Simulation summary

Task: estimate the r²SCAN result for Ca_{Ba} in Ba1 Ga4 in I4/mmm (substitution level 1/5).
Answer: density of states within about 0.4 eV of the Fermi energy 0.237 states/eV per atom

Q: What does r2SCAN+SOC give for TaIr8Al27 in C2/m (middle pair)?
A: The density of states within about 0.4 eV of the Fermi energy is 0.178 states/eV per atom.